Bis(ethylcyclopentadienyl)ruthenium adsorbed on a full inhibitor layer of aniline (bound by aniline → C6H6N* + ½ H2; 3.0 per nm²), less one molecule per cell, on bare Rh(111) (0.99 nm² cell, gas at 10 Pa) was studied in transition-state theory on rev-vdW-DF2//r2SCAN+rVV10 (remark: not checked against measurements; its electronic state is in doubt; r2SCAN+rVV10's magnetism here may be an artefact; with estimated vibrations), where its base-10 logarithm of the equilibrium fractional coverage of the intact adsorbate at 250 °C, without reactions equals -6.1. The reaction Hf(NMe2)4 → Hf(NMe2)3* + NMe2* (Hf(NMe2)4 = tetrakis(dimethylamido)hafnium) on bare Ir(111) surface (1.02 nm² surface unit cell, gas-phase pressure of 10 Pa) was studied in transition-state theory on r2SCAN+rVV10 (remark: this method missed its lab check on sticking probabilities; crowded by its periodic images; the saddle may be that of another motion; with estimated vibrations), where its lg(A/s⁻¹) for the forward reaction of the adsorbed reactant, T = 250 °C equals 13.8 and its log10(k/s⁻¹) from the adsorbed state at 250 °C equals 6.3. The reaction O-H* + RuCp2 → O-Ru(C5H5)* + CpH (RuCp2 = bis(cyclopentadienyl)ruthenium) on disordered RuO2 layer on Ru(0001), with 3.8 OH per nm² (a model of ruthenium's native oxide) (1.57 nm² cell, gas at 10 Pa) was studied in transition-state theory on r2SCAN+rVV10 (remark: this method missed its lab check on sticking probabilities; one patch of a glass that a learned potential made), where its Arrhenius parameter Ea for the rate constant from the adsorbed state at 250 °C equals 1.48 eV, its lg(A/s⁻¹) for the forward reaction of the adsorbed reactant, T = 250 °C equals 13.0, its log10(k/s⁻¹) from the adsorbed state at 250 °C equals -1.3, its log10(k_rev/s⁻¹) at 250 °C equals 5.0 and its log10 of the reaction probability per impingement at T = 250 °C equals -8.4. Within r2SCAN+rVV10, the reaction Ru(tmm)(CO)3 → RuC7H6O3* (in which the surface's O-H bond parts; Ru(tmm)(CO)3 = tricarbonyl(trimethylenemethane)ruthenium) on hydroxylated hexagonal La2O3(0001), with 10.0 OH per nm² (1.20 nm² cell) (remark: this method missed its lab check on barriers; includes a rearrangement of the surface; the slab has a lower form; the surface has many forms, and lower ones may exist) is found to have a barrier height measured from the adsorbed state of 0.57 eV. Within transition-state theory on rev-vdW-DF2//r2SCAN+rVV10, the reaction Mo(CO)6 → Mo(CO)5* + CO* at a full inhibitor layer of 2,2,6,6-tetramethyl-3,5-heptanedione (enol) (bound by Hthd → C11H19O2* + ½ H2; 1.3 per nm²) on bare Mo(110) (1.54 nm² cell, gas at 10 Pa) (remark: not checked against measurements; from a constrained structure, not a true saddle; the rate leaves out the wait in a deeper state, so may be far too fast; the top may be a constrained point on the way into the layer; with estimated vibrations) is found to have a base-10 logarithm of the per-site net rate in s⁻¹ at 150 °C, assuming no competing reactions of -0.2, a base-10 logarithm of the per-site net rate in s⁻¹ at 250 °C, assuming no competing reactions of -0.7 and a base-10 logarithm of the per-site net rate in s⁻¹ at 350 °C, assuming no competing reactions of -1.1. Within rev-vdW-DF2//r2SCAN+rVV10, the reaction [C5H14NSi]* + HfCp2Me2 → Me* + [C5H14NSi]Hf(C5H5)2Me* (HfCp2Me2 = bis(cyclopentadienyl)dimethylhafnium) at a full inhibitor layer of (dimethylamino)trimethylsilane (bound by SiMe3(NMe2) → SiC5H14N* + ½ H2; 1.9 per nm²) on bare Ru(0001) (1.57 nm² cell) (remark: not checked against measurements; from a constrained structure, not a true saddle) is found to have a transition-state energy relative to the separated reactants of 0.76 eV and a barrier height measured from the adsorbed state of 1.29 eV. Within RPBE//r2SCAN+rVV10, the reaction MoO2Cl2 → MoOCl2* + O* on Cu(100) with 0.5 ML Cl in fourfold hollows, c(2×2) (cell footprint 1.01 nm²) (remark: not checked against measurements) is found to have a reaction energy from the separated reactants to the adsorbed products of 2.87 eV. The reaction [C9H21NO3Si]H* + Ru(EtCp)2 → [C9H21NO3Si]Ru(EtCp)* + EtCpH (Ru(EtCp)2 = bis(ethylcyclopentadienyl)ruthenium) at a full inhibitor layer of (3-aminopropyl)triethoxysilane (bound by APTES → SiC9H22NO3* + H*; 1.7 per nm²), less one molecule per cell, on a-Si3N4 with 4.3 NH2/nm² and 4.3 NH/nm² (1.16 nm² surface unit cell, gas-phase pressure of 10 Pa) was studied in transition-state theory on ωB97M-V//r2SCAN+rVV10 (remark: not checked against measurements; its edge-sharing tetrahedra may be unusually reactive; one patch of a glass that a learned potential made; the slab has a lower form; with estimated vibrations), where its log10(k/s⁻¹) from the adsorbed state at 250 °C equals -22.5.